DFT results

crystal & symmetry & case & theory & remark & calculated band-gap energy [eV] \\
\hline
Zr2Au4Mg3 & P-3m1 & - & PBEsol & - & 0.0 \\
Pt3NiS8 & R-3m & - & HSE06+D3(BJ) & - & 0.7 \\
Zr2TiPd2Ni2As4 & Pm & under biaxial strain of +3% in the (001) plane & HSE12s & - & 0.0 \\
Zn2Hg2SSe2Te & Amm2 & - & r2SCAN & doubtful: the gap is so narrow that the bands may be crossed or inverted & 0.1 \\
Cr3NiP4 & Cm & - & PBEsol+DMFT & - & 0.0 \\
Ni2AuIn & P4/mmm & - & PBEsol & - & 0.0 \\
Ni2CuSe6 & C2/m & -2% [010] uniaxial strain & HSE12 & - & 0.0 \\
Ba2CoLiN & P4/mmm & at the lattice parameters of Ba2CoAgN & PBEsol+DMFT & - & 0.0 \\
PtMoSe4 & C2/m & - & SCAN & - & 0.0 \\
Zr3NbAl2C2 & P3m1 & - & HSE06 & - & 0.0 \\
KHg4Bi3 & P4/mmm & under biaxial strain of -3% in the (001) plane & r2SCAN & - & 0.0 \\
C12H24N2S2 & P-1 & - & evGW0@r²SCAN & - & 4.9 \\
SiC2N4 & Pn-3m & +3.6% biaxial (111) strain at constant perpendicular cell length & PBEsol & - & 4.1 \\
Ba2CaO3 & P-3m1 & - & HSE06 & - & 3.7 \\
C14H20MnN2O10 & P-1 & - & r2SCAN & - & 2.1 \\
NaHCl2 & Pnnm & +3% [010] uniaxial strain & evGW0@r²SCAN & - & 8.9 \\